Calculations on Cs₂RbNiBr₆ (P3̄m1, no. 164) with r2SCAN+U+rVV10 yield an energy of formation of -1.3 eV/atom.
With DFT-r2SCAN, we obtain for LiLaP₄O₁₂ (lithium lanthanum tetraphosphate) (C2/c, no. 15) an energy above hull of 0.0 meV/atom, a cohesive energy of 5.63 eV/atom and a density of 3.26 g/cm³.